Calculated properties

| compound | symmetry | theory | remark | result |
|---|---|---|---|---|
| La4 N10 Ti4 Y1 | I4/mmm | HSE | - | formation energy -1.58 eV per atom |
| Ag2 Ge2 Ru1 S5 | P1 | r2SCAN+rVV10 | - | volume 19.9 Å³ per atom |
| Sc4Fe2NiBe | R-3m | r²SCAN | - | formation energy -0.13 eV per atom |
| Fe1 Ni1 Si1 | Pnma | GGA-PBEsol | - | largest atomic moment 1.43 μB; magnetisation 0.54 T; size of the spin polarisation at Fermi level 70 %; lead of parallel spins over the best other order 34 meV per magnetic atom |
| Al3 Fe3 Li2 O18 Ti2 Zr2 | P321 | r²SCAN | - | density 4.44 g/cm³; cohesive energy 6.16 eV/atom |
| La4 O5 | I4/m | r²SCAN | - | net magnetic moment 0.00 μB per atom |
| cobalt(II) selenide | P-3m1 | r2SCAN+rVV10 | the magnetic order is undecided | largest atomic moment 2.01 μB; magnetisation 0.00 T |
| Ba1 Bi1 Cs1(110) surface | F-43m | r2SCAN+rVV10 | - | surface energy 0.28 J/m² |